Relaxed structures from a DFT study of a vacancy of Ga next to interstitial H in GaSb (F-43m)

They can include metastable forms and reference structures, such as a clean host or a free molecule. Learned potentials proposed many of the starting structures, and made any amorphous part.

A periodic cell (Ga127HSb128, charge -2), relaxed in r2SCAN:
256
Lattice="-12.2643 12.2643 12.2643 12.2643 -12.2643 12.2643 12.2643 12.2643 -12.2643" pbc="T T T"
Sb 10.731 10.729 -10.729
Ga 9.207 9.189 -9.189
Sb 10.738 7.658 -7.658
Sb 7.667 10.729 -7.665
Sb 13.797 10.721 -7.66
Sb 16.853 7.646 -7.646
Ga 9.224 6.112 -6.111
Ga 15.41 6.058 -6.058
Ga 6.138 9.193 -6.126
Ga 12.284 9.172 -6.111
Ga 9.203 12.257 -6.126
Sb 4.602 4.597 -4.596
Sb 10.774 4.594 -4.594
Sb 13.801 7.622 -4.594
Sb 7.675 7.66 -4.598
Sb 4.599 10.732 -4.6
Sb 10.736 10.721 -4.598
Sb 7.664 13.797 -4.6
Sb 16.683 4.426 -4.426
Ga 18.307 6.079 -3.175
Ga 3.065 3.065 -3.065
Ga 9.231 3.07 -3.07
Ga 21.438 3.064 -3.064
Ga 6.139 6.132 -3.062
Ga 3.063 9.199 -3.065
Ga 9.21 9.186 -3.054
Ga 15.326 9.164 -3.07
Ga 6.132 12.264 -3.062
Ga 12.264 12.257 -3.062
Ga 3.066 15.33 -3.066
Ga 12.338 6.058 -2.986
H 16.011 2.383 -2.385
Sb 13.97 4.426 -1.713
Sb 4.602 1.534 -1.534
Sb 10.769 1.542 -1.542
Sb 7.678 4.599 -1.538
Sb 10.75 7.646 -1.542
Sb 16.854 7.626 -1.542
Sb 4.599 7.667 -1.533
Sb 1.53 10.735 -1.533
Sb 7.667 10.729 -1.533
Sb 13.797 10.718 -1.538
Sb 4.598 13.798 -1.529
Sb 10.729 13.797 -1.533
Sb 1.535 16.861 -1.529
Sb 16.992 1.403 -1.403
Ga 12.316 3.176 -0.089
Ga 15.22 6.079 -0.089
Ga 3.07 0 0.001
Ga 9.219 0.025 -0.025
Ga 15.285 -0.033 0.033
Ga 21.463 0 0
Ga 6.14 3.074 -0.006
Ga 18.429 3.111 0.033
Ga 3.062 6.134 -0.002
Ga 9.205 6.14 0.002
Ga 6.126 9.207 0.006
Ga 12.255 9.191 0.002
Ga 3.058 12.27 0.008
Ga 9.189 12.27 0.006
Ga 0 15.327 0.008
Ga 6.125 15.338 0.008
Ga 3.069 18.396 0.008
Ga 0.006 21.458 0.007
Sb 4.598 -1.536 1.536
Sb 10.731 -1.523 1.523
Sb 16.857 -1.546 1.547
Sb 1.532 1.533 1.533
Sb 7.671 1.537 1.525
Sb 19.942 1.539 1.547
Sb 13.767 1.569 1.505
Sb 4.599 4.601 1.53
Sb 10.736 4.597 1.521
Sb 16.827 4.628 1.505
Sb 1.53 7.667 1.531
Sb 7.662 7.67 1.532
Sb 13.799 7.66 1.521
Sb 4.595 10.739 1.54
Sb 10.726 10.735 1.532
Sb 1.532 13.803 1.546
Sb 7.656 13.801 1.54
Sb -1.529 16.863 1.544
Sb 4.593 16.863 1.546
Sb 1.533 19.925 1.544
Ga 12.27 0.017 3.048
Ga 15.331 3.064 3.043
Ga 18.378 6.126 3.048
Ga 3.077 -3.079 3.079
Ga 9.202 -3.057 3.057
Ga 15.33 -3.078 3.078
Ga 0.006 -0.007 3.071
Ga 6.137 0.006 3.058
Ga 18.396 0 3.067
Ga -3.055 3.066 3.078
Ga 3.066 3.068 3.066
Ga 9.202 3.078 3.056
Ga -0.007 6.133 3.061
Ga 6.128 6.139 3.066
Ga 12.255 6.141 3.052
Ga 3.054 9.208 3.07
Ga 9.189 9.207 3.071
Ga 15.318 9.194 3.056
Ga -0.009 12.263 3.073
Ga 6.106 12.29 3.088
Ga 12.257 12.268 3.066
Ga -3.054 15.319 3.079
Ga 3.062 15.334 3.1
Ga 0.02 18.376 3.093
Sb 10.73 -4.595 4.596
Sb 16.866 -4.607 4.607
Sb 7.663 -1.53 4.595
Sb 13.794 -1.526 4.592
Sb -1.525 1.53 4.607
Sb 4.598 1.532 4.598
Sb 10.729 1.537 4.593
Sb 16.859 1.537 4.594
Sb 1.531 4.603 4.598
Sb 7.662 4.601 4.597
Sb 13.795 4.601 4.584
Sb 19.922 4.602 4.592
Sb -1.538 7.666 4.595
Sb 4.595 7.672 4.598
Sb 10.727 7.669 4.598
Sb 16.859 7.667 4.593
Sb 1.534 10.743 4.604
Sb 7.655 10.741 4.6
Sb -1.515 13.807 4.618
Sb 4.589 13.806 4.638
Sb 10.724 13.801 4.598
Sb -4.589 16.863 4.604
Sb 1.537 16.859 4.643
Sb 7.653 16.861 4.604
Ga 9.183 -6.124 6.124
Ga 15.329 -6.138 6.138
Ga 6.133 -3.073 6.124
Ga 12.263 -3.06 6.126
Ga 3.069 -0.008 6.133
Ga 9.198 0.004 6.126
Ga 15.331 0.001 6.128
Ga 0.005 3.067 6.138
Ga 6.129 3.07 6.131
Ga 12.265 3.071 6.122
Ga 18.395 3.065 6.128
Ga -3.072 6.133 6.126
Ga 3.06 6.142 6.134
Ga 9.192 6.139 6.132
Ga 15.325 6.131 6.122
Ga -0.009 9.213 6.124
Ga 6.114 9.217 6.139
Ga 12.257 9.204 6.132
Ga -3.06 12.263 6.124
Ga 9.179 12.282 6.139
Ga -6.125 15.327 6.133
Ga 2.956 12.353 6.185
Ga 0.073 15.25 6.206
Ga 6.042 15.44 6.185
Sb 4.562 10.759 7.636
Sb 7.637 13.834 7.636
Sb 10.715 -7.663 7.664
Sb 7.653 -4.604 7.668
Sb 13.793 -4.598 7.664
Sb 4.593 -1.546 7.665
Sb 10.728 -1.531 7.663
Sb 1.535 1.529 7.668
Sb 7.661 1.533 7.664
Sb 13.796 1.536 7.661
Sb -1.535 4.603 7.664
Sb 4.595 4.603 7.664
Sb 10.729 4.601 7.662
Sb 16.86 4.6 7.661
Sb -4.602 7.667 7.663
Sb 1.531 7.681 7.664
Sb 7.657 7.673 7.663
Sb 13.795 7.667 7.662
Sb -7.666 10.735 7.663
Sb -1.529 10.743 7.667
Sb 10.723 10.739 7.663
Sb -4.587 13.803 7.665
Sb 1.705 13.977 7.838
Ga 0.052 12.353 9.089
Ga 12.254 -6.133 9.193
Ga 9.187 -3.07 9.186
Ga 6.126 -0.008 9.191
Ga 12.262 0.002 9.195
Ga -3.067 3.068 9.199
Ga 3.066 3.066 9.199
Ga 9.197 3.066 9.196
Ga -6.135 6.134 9.195
Ga 0.001 6.143 9.193
Ga 6.13 6.137 9.199
Ga 12.269 6.127 9.198
Ga -9.198 9.199 9.196
Ga -3.063 9.208 9.187
Ga 3.067 9.222 9.2
Ga 9.21 9.186 9.198
Ga 6.165 12.231 9.154
Ga -6.125 12.27 9.191
Ga 12.26 12.265 9.199
Sb 10.725 -10.727 10.728
Sb 13.793 -7.664 10.728
Sb 7.637 -7.636 10.695
Sb 10.724 -4.598 10.728
Sb 7.656 -1.54 10.728
Sb 4.598 1.53 10.731
Sb 10.729 1.534 10.732
Sb -4.603 4.601 10.732
Sb 1.531 4.603 10.728
Sb 7.664 4.6 10.732
Sb -7.666 7.667 10.732
Sb -1.535 7.672 10.728
Sb 4.594 7.671 10.727
Sb 10.739 7.657 10.735
Sb -10.733 10.732 10.732
Sb -4.593 10.74 10.728
Sb 7.678 10.718 10.725
Sb 1.503 10.759 10.695
Ga 9.179 -6.139 12.247
Ga 6.106 -3.088 12.239
Ga 0.006 9.217 12.247
Ga 12.26 -9.199 12.264
Ga 12.257 -3.066 12.261
Ga 3.058 -0.008 12.258
Ga 9.189 -0.006 12.258
Ga -0.002 3.07 12.262
Ga 6.132 3.062 12.265
Ga -3.067 6.139 12.261
Ga 3.066 6.137 12.264
Ga 9.202 6.126 12.271
Ga -6.127 9.207 12.259
Ga 6.131 9.198 12.264
Sb 10.723 -7.663 13.79
Sb 7.654 -4.6 13.787
Sb 4.595 -1.54 13.789
Sb 10.726 -1.532 13.794
Sb 1.531 1.533 13.794
Sb 7.667 1.533 13.8
Sb -1.536 4.601 13.795
Sb 4.599 4.6 13.797
Sb -4.601 7.67 13.795
Sb 1.53 7.673 13.79
Sb 7.666 7.666 13.799
Ga 9.188 -3.071 15.321
Ga 6.125 -0.006 15.322
Ga -3.077 3.078 15.335
Ga 3.063 3.066 15.33
Ga -6.131 6.14 15.338
Ga -0.001 6.139 15.325
Ga 6.138 6.126 15.335
Sb 1.53 -1.531 16.862
Sb 7.661 -1.532 16.859
Sb 4.599 1.534 16.862
Sb 1.529 4.601 16.862
Ga 6.128 -3.066 18.39
Ga 3.062 0.002 18.395
Ga -0.011 3.071 18.398
Sb 1.528 1.536 19.929
